Computed values

With PBE+D3(BJ), we obtain for a neutral S vacancy in CuBiSCl2 (Cmcm) (30-atom cell, from the pure elements) a ΔE<sub>f</sub> of 2.83 eV.
Calculations on a neutral N vacancy (site 4 of 6) in GaAl2N3 (P3m1) (48-atom cell, from the pure elements) with PBEsol+D3 (remark: doubtful: it includes the strain energy of another functional's geometry) yield a ΔE<sub>f</sub> of 6.31 eV.
With PBE+rVV10L, we obtain for a neutral Sn vacancy (next to 2 Ge, 1 Si and 1 Sn) in SnGeSi (Pm) (24-atom cell, from the pure elements) (remark: doubtful: it includes the strain energy of another functional's geometry) a ΔE<sub>f</sub> of 2.25 eV.
Calculations on a neutral monovacancy in alpha-Zr (P6<sub>3</sub>/mmc) (relative to the pure elements, supercell of 36 atoms) with DFT-LDA (remark: doubtful: it includes the strain energy of another functional's geometry) yield a ΔE<sub>f</sub> of 2.46 eV. When Zr (β (bcc), Im-3m) is measured, the vacancy formation energy is 1.75 eV.
Calculations on a neutral In vacancy (12-fold site) in AuIn4 (I4/mmm) (25-atom cell, In-rich) with GGA-PBEsol (remark: doubtful) yield a ΔE<sub>f</sub> of 0.31 eV.
Calculations on a neutral Ni monovacancy in PtNi<sub>2</sub> (Immm) (platinum-rich, 27 atoms/cell) with PET-OMat-S (machine-learned potential) yield a ΔE<sub>f</sub> of 1.23 eV.
With optB88-vdW, we obtain for a neutral Ge monovacancy in ordered MgGe<sub>0.5</sub>Si<sub>0.5</sub>O<sub>3</sub> (R3) (relative to the pure elements, supercell of 40 atoms) (remark: doubtful: it includes the strain energy of another functional's geometry) a ΔE<sub>f</sub> of 10.16 eV.
With GGA-PBE, we obtain for a neutral Si monovacancy (site 4 of 4) in TiTaSi<sub>4</sub> (Amm2) (relative to the pure elements, supercell of 30 atoms) (remark: doubtful: it includes the strain energy of another functional's geometry) a ΔE<sub>f</sub> of 0.14 eV.
With PET-OMAD-S+D3(BJ) (machine-learned potential), we obtain for a neutral Zn monovacancy in LaZnSbO (P4/nmm) (relative to the pure elements, supercell of 32 atoms) a ΔE<sub>f</sub> of 0.65 eV.
Calculations on a neutral O monovacancy (site 1 of 3) in BaCuB<sub>2</sub>O<sub>5</sub> (C2) (relative to the pure elements, supercell of 27 atoms) with optB88-vdW (remark: doubtful: it includes the strain energy of another functional's geometry) yield a ΔE<sub>f</sub> of 5.75 eV.
With optB86b-vdW, we obtain for a neutral Se-on-Mo antisite in WMoSe4 (P-6m2) (under -1.2% of biaxial strain in the (0001) plane, 24-atom cell, from the pure elements) (remark: doubtful: it includes the strain energy of another functional's geometry) a ΔE<sub>f</sub> of 5.42 eV.
With MACE-MPA-0 (machine-learned potential), we obtain for a neutral Ti monovacancy in TiVC<sub>2</sub> (P4/mmm) (relative to the pure elements, supercell of 32 atoms) a ΔE<sub>f</sub> of 6.91 eV.
Calculations on a neutral Sb antisite on the In site in zincblende InSb (F-43m) (antimony-rich, 32 atoms/cell) with GGA-PBEsol (remark: doubtful) yield a ΔE<sub>f</sub> of 1.23 eV.
With DFT-LDA, we obtain for a neutral Nb antisite on the Ge site (site 1 of 2) in ScGe<sub>2</sub>NbO<sub>8</sub> (I-4) (relative to the pure elements, supercell of 24 atoms) (remark: doubtful: it includes the strain energy of another functional's geometry) a ΔE<sub>f</sub> of -2.69 eV.
With GGA-PBEsol, we obtain for a neutral Ge antisite on the Ti site in TiReGe (P31m) (relative to the pure elements, supercell of 27 atoms) (remark: doubtful: it includes the strain energy of another functional's geometry) a ΔE<sub>f</sub> of 3.42 eV.
Calculations on a neutral Hf monovacancy in HfCoNiSi<sub>2</sub> (I-4m2) (relative to the pure elements, supercell of 25 atoms) with GGA-PBEsol (remark: doubtful: it includes the strain energy of another functional's geometry) yield a ΔE<sub>f</sub> of 3.98 eV.
With MACE-MPA-0 (machine-learned potential), we obtain for a neutral O monovacancy (site 4 of 4) in ordered Mg<sub>0.875</sub>Zn<sub>0.125</sub>O (C2/m) (relative to the pure elements, supercell of 32 atoms) a ΔE<sub>f</sub> of 6.55 eV.
With GGA-PBEsol, we obtain for a neutral O monovacancy in SnO<sub>2</sub> (P3<sub>2</sub>21) (tin-rich, 27 atoms/cell) a ΔE<sub>f</sub> of 0.12 eV.
With DFT-LDA, we obtain for a neutral Ge monovacancy (site 7 of 8) in Ge<sub>2</sub>Si (P3m1) (germanium-rich, 48 atoms/cell) (remark: doubtful: it includes the strain energy of another functional's geometry) a ΔE<sub>f</sub> of 2.30 eV.
Calculations on a neutral Sn interstitial in SnGeSSe (R3m) (28-atom cell, from the pure elements) with MS2 (remark: doubtful: it includes the strain energy of another functional's geometry) yield a ΔE<sub>f</sub> of 1.92 eV.
With r2SCAN+rVV10, we obtain for a Vac_Se⁰ center (next to 3 W) in WVS2Se2 (#156) (24-atom supercell, elemental reference states) (remark: doubtful: it includes the strain energy of another functional's geometry) a ΔE<sub>f</sub> of 2.83 eV.
Calculations on a neutral Rb self-interstitial in RbLuOS (R3m) (relative to the pure elements, supercell of 28 atoms) with r2SCAN+rVV10 (remark: doubtful: it includes the strain energy of another functional's geometry) yield a ΔE<sub>f</sub> of 4.09 eV.
With SevenNet-0 (machine-learned potential), we obtain for neutral F in an interstitial position in wurtzite MgO (magnesium-rich, 36 atoms/cell) a ΔE<sub>f</sub> of -0.67 eV.
With MACE-MPA-0 (machine-learned potential), we obtain for a neutral Ti monovacancy (next to 4 C and 2 N) in Ti<sub>2</sub>CN (P4/mmm) (32-atom supercell at +1% equibiaxial strain parallel to (001), pure elements as reservoirs) a ΔE<sub>f</sub> of 6.43 eV.
With MACE-MPA-0 (machine-learned potential), we obtain for a neutral Cl monovacancy (site 2 of 2) in ordered Cs<sub>0.5</sub>Rb<sub>0.5</sub>O<sub>3</sub>Cl (R3m) (relative to the pure elements, supercell of 30 atoms) a ΔE<sub>f</sub> of 1.51 eV.
Calculations on a neutral Pt antisite on the Pd site (6-fold site) in Ti<sub>3</sub>Pt<sub>2</sub>Pd<sub>3</sub>Si<sub>8</sub> (Pm) (relative to the pure elements, supercell of 32 atoms) with GGA-PBEsol yield a ΔE<sub>f</sub> of -0.30 eV.
With GGA-PBEsol, we obtain for a neutral N monovacancy (next to 4 In and 2 Sc) in ordered Sc<sub>0.5</sub>In<sub>0.5</sub>N (P-1) (relative to the pure elements, supercell of 24 atoms) (remark: doubtful: it relaxed to a cell whose proportions differ from the given one's by over 8%) a ΔE<sub>f</sub> of 1.88 eV.
With PET-OMAD-S (machine-learned potential), we obtain for a neutral Sn-on-Se antisite (site 3 of 3) in SnPtSSe3 (P3m1) (24-atom cell, from the pure elements) (remark: doubtful: it includes the strain energy of another functional's geometry) a ΔE<sub>f</sub> of 0.36 eV.
Calculations on a neutral H interstitial in Mg14MoGa (Amm2) (32-atom cell, from the pure elements) with r²SCAN (remark: doubtful: it includes the strain energy of another functional's geometry) yield a ΔE<sub>f</sub> of -0.38 eV.
Calculations on a neutral Ge monovacancy (next to 4 Pd, 2 Pt and 2 Si) in PtPdGeSi (Pm) (relative to the pure elements, supercell of 32 atoms) with GGA-PBE (remark: doubtful: it includes the strain energy of another functional's geometry) yield a ΔE<sub>f</sub> of 0.42 eV.
With r²SCAN, we obtain for a neutral Co monovacancy (4-fold site) in Co<sub>3</sub>S<sub>4</sub> (I4<sub>1</sub>/amd) (cobalt-rich, 28 atoms/cell) (remark: doubtful: it includes the strain energy of another functional's geometry) a ΔE<sub>f</sub> of 1.16 eV.
Calculations on a neutral Se monovacancy in ordered Mg<sub>0.5</sub>Zn<sub>0.5</sub>S<sub>0.75</sub>Se<sub>0.25</sub> (P3m1) (relative to the pure elements, supercell of 32 atoms) with GGA-PBE (remark: doubtful: it includes the strain energy of another functional's geometry) yield a ΔE<sub>f</sub> of 2.99 eV.